Simulation summary

Within r2SCAN, monoclinic Ga15Ir16Os16Ti16Ge (Cm) is found to have a ΔEf of -0.7 eV atom⁻¹.
hexagonal WC (P6_3/mmc) (spin polarisation off) was studied in r2SCAN, where its ΔEf equals 0.1 eV atom⁻¹. Experimentally, WC (P-6m2) has a formation enthalpy of -40.041 kJ/mol (298 K).